Computed values

RuCoNi2 (Imm2)
functional: PBEsol+DMFT
largest lasting moment of a d shell in the paramagnet: 0.783 μB
largest instantaneous moment of a d shell: 1.625 μB
mass enhancement of the quasiparticles: 1.980

AsCoPt (P4/nmm)
functional: PBEsol+DMFT
largest lasting moment of a d shell in the paramagnet: 0.085 μB
largest instantaneous moment of a d shell: 1.374 μB
mass enhancement of the quasiparticles: 1.193

FeMn$_3$Ni$_6$Pt$_2$ (Pmm2)
functional: PBEsol+DMFT
largest lasting moment of a d shell in the paramagnet: 3.560 μB
largest instantaneous moment of a d shell: 3.721 μB

As$_2$Ba$_3$Cr$_2$O$_5$Sc$_2$ (I4/mmm), (100) biaxial strain, ε = -3%
functional: PBEsol+DMFT
largest lasting moment of a d shell in the paramagnet: 3.732 μB
largest instantaneous moment of a d shell: 3.950 μB